Calculated properties

We ran ωB97X-D3(BJ) on the gas-phase abstraction Rh(EtCp)(chd) + Br → Rh(cyclo[CH2CHCHCHCHCH])(EtCp) + HBr (chd: 1,3-cyclohexadiene) and found that its 298 K reaction entropy at 1 bar is 35.5 J/(mol K) and its ΔZPVE from reactants to products is -19.2 kJ/mol.

When Mn substituting for Ge in rutile germanium(IV) oxide (space group No. 136) (charge -1, spin 2, about D2h symmetry, nucleus: Ge with 6 O at 1.81 to 1.92 Å, 3.45 Å from the atom with the most spin, mean of 4 alike) is calculated with DD-PBE0 on HSE06 geometries, the ⁷³Ge NQCC (eQV_zz/h) is 34.4 MHz and the local spin population from Voronoi analysis is 0.004 electrons.

We ran PBEsol on HSE06 geometries on Mn substituting for Ga adjacent to In substituting for Ga in α-gallium mononitride (charge +1, spin 3/2, about C1 symmetry, nucleus: Ga with 4 N at 1.93 to 1.99 Å, 3.21 Å from the atom with the most spin) and found that its ⁶⁹Ga quadrupolar coupling constant CQ is 12.1 MHz and its local spin population from Voronoi analysis is 0.017 electrons.

When interstitial H adjacent to Nb substituting for Hf in monoclinic hafnium(IV) oxide (space group No. 14) (charge -1, C1 symmetry, local vibrational mode: the 3rd highest of 3) is calculated with RPBE at r2SCAN's lattice, the harmonic vibrational frequency is 957 1/cm.

When F-covered α-quartz SiO2(0001) (9.7 F nm⁻²) with 4.2 HF nm⁻² adsorbed (in-plane supercell area: 1.44 nm2) is calculated with r2SCAN+rVV10 (remark: a rebuilt layer, which a real surface needn't reach), the change in the vacuum level from the unmodified surface, with potentials aligned deep in the slab is 0.06 eV.

When a Ga atom (neighbours O at 1.93, 1.94, 1.99 and 2.11 Å; H at 1.55 Å; nearest metal Ga at 2.83 Å; 1.55 Å from the defect) at interstitial H (charge -1; as H on metal; nearest metals Ga at 1.5 Å, Zn at 2.1 Å, Ga at 2.7 Å, Zn at 2.9 Å and Ga at 3.1 Å) in non-crystalline Ga-Zn oxide of metal composition Ga:Zn = 1:1 is calculated with LAK on r2SCAN geometries (remark: such values missed their lab check; a learned potential made the glass; usually not the lowest form at this charge), the ⁷¹Ga NMR quadrupolar coupling parameter C_Q is -35.9 MHz and the asymmetry parameter η of the electric field gradient tensor is 0.27.

We ran HISS on Ga substituting for Zr in monoclinic zirconium(IV) oxide (space group No. 14) (total magnetic moment 1 μB for q = 0 and 0 μB for q = -1) (remark: the same atoms are lower as another defect; such values missed their lab check) and found that its lattice relaxation energy in charge state 0, starting from the relaxed structure of charge state -1 is 1.53 eV, its SHR in charge state 0, from the geometry of charge state -1 is 43, its 1D effective phonon energy ħΩ, charge 0, 0/-1 CCD is 31 meV, its lattice relaxation energy in charge state -1, starting from the relaxed structure of charge state 0 is 1.58 eV, its SHR in charge state -1, from the geometry of charge state 0 is 44 and its 1D effective phonon energy ħΩ, charge -1, 0/-1 CCD is 32 meV.

When the dissociation of adsorbed HCOOH into CHOH* and O* on Ir(111) bearing 1.9 hexafluoroacetylacetonate per nm² (1.61 nm² cell, hfac: hexafluoroacetylacetonate) is calculated with RPBE//rev-vdW-DF2 (remark: the reactant is unbound in this method, so this means little), the barrier height from the adsorbed reactant to the transition state is 1.56 eV.

When a Zn atom (bonded to 4 O at 1.92 to 2.06 Å) in In-Ga-Zn oxide (amorphous, 1:3:6 metal atomic ratio) (defect-free quenched configuration #8) is calculated with r2SCAN with semicore states (remark: such values missed their lab check; a learned potential made the glass), the QCC C_Q for Zn-67 is -21.1 MHz.

We ran rev-vdW-DF2 on single H atom on RhAl(110) (Al/Rh termination) with 2.0 preadsorbed Al(CH3) per nm² (periodic surface cell of 1.01 square nanometres) and found that its shortest H–Rh bond length between adsorbate and surface is 1.80 Å.

When the aqueous cleavage of the Si-O bond of Si-OH at a corner of the cube Si8O12, whose other corners bear H (a cluster model of SiO2) by H3PO4 (3 additional explicit H₂O, etchant at 1 mol L⁻¹, alternative pathway (associative) rather than the lowest found) is calculated with ωB97M-V/C-PCM//B3LYP-D4 (remark: this method missed its lab check), the maximum Gibbs energy rise from the reactants or any minimum to a later transition state at 25 °C is 83.3 kJ/mol.

When an O atom (bonded to 1 In, 1 Ga and 2 Zn; 2.84 Å from the defect) at an O vacancy holding one H (charge +1; as H on metal; the missing O was bonded to 2 In, 1 Ga and 1 Zn; nearest metals Ga at 1.7 Å, In at 2.2 Å, In at 2.5 Å, Zn at 2.5 Å and Ga at 3.2 Å) in In-Ga-Zn oxide (amorphous, 2:1:3 metal atomic ratio) is calculated with LAK on r2SCAN geometries (remark: such values missed their lab check; a learned potential made the glass; the sign means little, as η is near 1), the ¹⁷O quadrupolar coupling constant C_Q is -1.92 MHz.

When a Zn atom (with a share of the trapped electrons; neighbours O at 1.89 and 2.11 Å; nearest metal Zn at 2.40 Å; 4.18 Å from the defect) at interstitial H (charge -1; as a hydroxyl; nearest metals Zn at 2.3 Å, Zn at 2.3 Å, Ga at 2.4 Å, Zn at 2.4 Å and Zn at 2.6 Å) in amorphous Ga-Zn oxide (Ga:Zn = 1:5) is calculated with r²SCAN (remark: a learned potential made the glass; it may ionize in a larger cell; metals trap two of the electrons, and in HSE06 such forms are almost never as stable as charge +1), the Δns in the atomic sphere relative to the same atom without the defect is 0.13.

When the etch step (*Si)SiCl3 + HCl(g) → *SiH + SiCl4(g) (HCl breaking the last Si-Si back bond; once the site has reacted with 2 HCl) on Si0.5Ge0.5(100)-(2×1), with one Cl on each dimer atom (at the Si that starts bonded to Cl at 2.04, Cl at 2.04, Cl at 2.04 and Si at 2.38 Å, whose 2.38 Å bond breaks, 1.22 nm² cell) is calculated with r2SCAN+rVV10 (remark: includes the strain of a crowded layer; its k-points omit Γ, so the gap may be too wide; may include the relief of strain in an etched pit; one random arrangement of the alloy), the position of the slab's highest occupied electronic level after the step and loss of any gaseous product (vacuum level set to zero) is -6.28 eV and the vacuum-referenced energy of the slab's lowest unoccupied state after reaction and desorption of any volatile product is -4.62 eV.

When a single Cr atom adsorbed on Au(111) is calculated with GGA-PBEsol (remark: the same calculation in r2SCAN+rVV10 missed its lab check on metal adatoms), the adatom adsorption energy E_ads (gas-phase atom as zero, negative if bound) is -2.689 eV.

We ran r2SCAN on HSE06 geometries on S substituting for O adjacent to Be substituting for Ga in beta-gallium sesquioxide (space group No. 12) (charge 0, spin 1/2, on the Ga site with 4 O at a mean 1.84 Å and the O site with 3 Ga at a mean 1.91 Å, about Cs symmetry, nucleus: O with 4 Ga at 1.87 to 2.09 Å, 2.99 Å from the atom with the most spin, mean of 2 alike) (remark: this charge is never the stable one; in a test radical the isotropic part was over 25% off the all-electron value) and found that its a_iso(¹⁷O) is -3.69 MHz and its uniaxial hyperfine constant b of the oxygen-17 nucleus (A∥ = a + 2b) is -3.37 MHz.